Simulation summary

compound	case	method	remark	result
W substituting for Ni at the Σ5 (210)[001] symmetric tilt grain boundary in fluorite NiSi2	one solute atom per 1.30 nm²	DFT (PBEsol)	not checked against measurements	energy of the solute at its most stable segregation site minus that on a substitutional site in bulk NiSi2 -1.60 eV
S_Si at the NiSi2(111) (Si-terminated)/TaN(0001) (WC-type, Ta-terminated) coincidence interface	substituting at the Si site of greatest compression, areal density one solute per 0.88 nm², 7:12 cell matching, rotation angle 10.9°, TaN in-plane strains of -1% and -1%	r2SCAN meta-GGA	not checked against measurements; an idealized interface, with no sites tried inside the TaN	segregation energy relative to a substitutional site in bulk NiSi2 (negative = favorable segregation) 0.00 eV